Simulation summary

crystal & symmetry & case & theory & result & lab value \\
\hline
tetragonal Heusler Rh2FeSn & - & - & r2SCAN & density of states at the Fermi level 0.26 per eV per atom & - \\
CsSrHF2 & P4/mmm, #123 & - & r2SCAN & ΔE_f -2.61 eV per atom & - \\
NiRh4Pt7 & P-3m1, #164 & - & r2SCAN & nearest-neighbour Ni–Pt distance 2.61 angstrom; nearest-neighbour Rh–Pt distance 2.72 angstrom & - \\
Mn2Ir5SnB2 & P4/mbm, #127 & 193Ir Mössbauer spectrum & r2SCAN & site-averaged isomer shift δ_IS (rel. to Ir metal) -0.71 mm/s & - \\
TlPbRhF6 & P-31c, #163 & - & r2SCAN & conduction-band effective mass parallel to the ab plane 3.3 m_e; electron m* (∥ c) 4.5 m_e & - \\
Ba2ZnSn2 & C2/m, #12 & - & r2SCAN & density of states at the Fermi level with spin-orbit coupling 0.49 per eV per atom & - \\
V6Cr5Rh & Immm, #71 & - & r2SCAN & magnetic moment per atom 0.16 μB/atom & - \\
Rb4Sc3PaSe8 & R-3m & - & r2SCAN+rVV10 & partial DOS of Sc 3d states at E_F per eV and Sc atom 1.49; partial DOS of Pa 6d states at E_F per eV and Pa atom 1.03; partial DOS of Pa 5f states at E_F per eV and Pa atom 2.46; partial DOS of Se 4p states at E_F per eV and Se atom 0.057 & - \\
YVS3 & Pnma, #62 & - & HSE06 & calculated min. direct gap 1.11 eV & - \\
TlPbGeCl5 & C2/c, #15 & - & r2SCAN+rVV10 & Tl 6s orbital occupancy per atom 2.0; barycentre of the filled part of the Tl 6s band referenced to the valence band edge E_v -3.22 eV; Tl 6p orbital occupancy per atom 0.7; Pb 6s orbital occupancy per atom 2.0; barycentre of the filled part of the Pb 6s band referenced to the valence band edge E_v -6.35 eV; Pb 6p orbital occupancy per atom 1.2 & - \\
Pt2Ag3Au4 & C2/m, #12 & - & r2SCAN & resistivity × MFP, worst axis 15.1 ×10⁻¹⁶ Ω m² & - \\
ZrMnNi4 & F-43m, #216 & - & r2SCAN & modulus of elasticity in shear 90.0 GPa; modulus of elasticity in tension 232 GPa; Poisson coefficient 0.29; density ρ 8.24 g/cm³; bulk modulus 182 GPa; Ranganathan–Ostoja-Starzewski anisotropy index 0.10 & - \\
Ru2PdAl3 & Cmmm, #65 & - & r2SCAN & calculated electronic band gap 0.00 eV & - \\
CrPt8Cu2 & C2/m, #12 & - & r2SCAN & atomic volume 14.5 Å³/atom & - \\
Sc2MgPd4Zn & R-3m, #166 & - & r2SCAN & Sc 3d orbital occupancy per atom 1.8; barycentre of the filled part of the Sc 3d band referenced to the Fermi energy -2.69 eV; Pd 4d orbital occupancy per atom 9.4; barycentre of the filled part of the Pd 4d band referenced to the Fermi energy -3.49 eV; Zn 3d orbital occupancy per atom 10; barycentre of the filled part of the Zn 3d band referenced to the Fermi energy -7.29 eV & - \\
Ba2LaAlTe5 & Cmc21 & - & r2SCAN+rVV10 & atomic volume 36.8 Å³/atom & - \\
LaNi3Pt2 & Cmmm, #65 & - & r2SCAN & Pt 5d orbital occupancy per atom 9.0; barycentre of the filled part of the Pt 5d band referenced to the Fermi energy -3.59 eV & - \\
Ba3ScAl2O8 & C2/m & - & r2SCAN & second-order elastic constant C11 193 GPa; second-order elastic constant C12 64.6 GPa; second-order elastic constant C13 49.2 GPa; second-order elastic constant C22 221 GPa; second-order elastic constant C23 50.6 GPa; second-order elastic constant C33 201 GPa & - \\
Ge4SbTe5 (GST415) & Immm, #71 & - & r2SCAN+rVV10 & lightness in the CIE L*a*b* color space 92; CIELAB red-green coordinate a* 1; b* coordinate in CIELAB colour space -1; CIE 1976 a,b chroma 2 & - \\
K4V(CN)6 & P21/c, #14 & - & r2SCAN & electric field gradient V_zz at V 0.24 ×10²¹ V/m²; vanadium electric field gradient (EFG) asymmetry parameter 0.30; V quadrupolar coupling constant C_Q (absolute value) 0.305 MHz; highest ν_NQR(V) 0.065 MHz & - \\
La4PdAgAu2 & R-3m, #166 & - & r2SCAN & second-order elastic constant C11 86.9 GPa; second-order elastic constant C12 62.0 GPa; second-order elastic constant C13 54.7 GPa; second-order elastic constant C33 91.9 GPa; second-order elastic constant C44 16.4 GPa; second-order elastic constant C14 2.3 GPa & - \\
CaRh3Sn2 & P6/mmm, #191 & - & r2SCAN & density of states at the Fermi level with spin-orbit coupling 0.41 per eV per atom & - \\
C8H10K2N2Zn & C2/c, #15 & - & r2SCAN+rVV10 & conduction-band density-of-states effective mass 7.2 m_e; N_C (300 K) 4.8e+20 per cm³; energy separation between the two lowest conduction bands 0.00 eV; hole mass 4.2 m_e; DOS effective mass m*_DOS (holes) 5.5 m_e; VB effective density of states at 300 K 3.3e+20 per cm³ & - \\
BiPdTe & Pmn21 & - & HSE06 & calculated electronic band gap 0.00 eV & BiPdTe (cobaltite type, P213): band gap = 0 eV (a metal, no gap) \\
Rb2MnCl4F2 & I4/mmm, #139 & - & r2SCAN+U+rVV10 & atomic volume 23.7 Å³/atom & - \\
SrCeN2 & R-3m, #166 & - & HSE06 & calculated min. direct gap 2.12 eV; calculated band-gap energy (incl. SOC) 2.04 eV; calculated smallest same-k valence-to-conduction gap with SOC 2.04 eV & - \\
TlAlP4O12 & C2/m & - & r2SCAN & P 3p orbital occupancy per atom 1.1; barycentre of the filled part of the P 3p band referenced to the valence band edge E_v -6.22 eV; O 2p orbital occupancy per atom 5.0; barycentre of the filled part of the O 2p band referenced to the valence band edge E_v -3.55 eV & - \\
K4Zn3SnF12 & Im-3m, #229 & - & HSE06 & calculated electronic band gap 4.53 eV & - \\
Cu5Sn2Te7 & C2, #5 & - & r2SCAN+rVV10 & bulk modulus B 57 GPa & - \\
La2Pd6BAs & R-3m, #166 & - & r2SCAN & mean ε2 over 800–2500 nm (interband only, no Drude term) 28 & - \\
Ca3Ga4Ge2 & C2/m & - & r2SCAN & avg. Bader charge (Ca) 1.39 e; avg. Bader charge (Ga) -0.49 e; avg. Bader charge (Ge) -1.11 e & - \\
Sr2MgRh4Ga3 & P-4m2, #115 & - & r2SCAN & avg. Bader charge (Sr) 1.39 e; avg. Bader charge (Mg) 1.49 e; avg. Bader charge (Rh) -1.18 e; avg. Bader charge (Ga) 0.15 e & - \\